At the r2SCAN level, the vacancy–carbon complex (V_O–C_O) in alpha-aluminium oxide (net charge +2 e) (remark: such values missed their lab check, which had only other elements) shows an initial-state Al 2p binding-energy shift from the perfect crystal (one atom 3.6 Å from the defect's centre) of 0.87 eV.
According to r2SCAN, the nitrogen–sulfur complex (N_i–S_N) in wurtzite aluminium nitride (net charge 0 e) (remark: such values missed their lab check, which had only other elements) has an initial-state Al 2p binding-energy shift from the perfect crystal (one atom 2.1 Å from the defect's centre, the lower in value of 2 sorts there) of 0.09 eV, an initial-state Al 2p binding-energy shift from the perfect crystal (one atom 2.1 Å from the defect's centre, the higher in value of 2 sorts there) of 0.33 eV, an initial-state Al 2p binding-energy shift from the perfect crystal (mean over 2 atoms 2.6 Å from the defect's centre) of -0.23 eV, an initial-state Al 2p binding-energy shift from the perfect crystal (mean over 2 atoms 3.1 Å from the defect's centre) of 0.12 eV, an initial-state Al 2p binding-energy shift from the perfect crystal (one atom 3.4 Å from the defect's centre) of 0.24 eV and an initial-state Al 2p binding-energy shift from the perfect crystal (mean over 2 atoms 4.8 Å from the defect's centre) of -0.26 eV.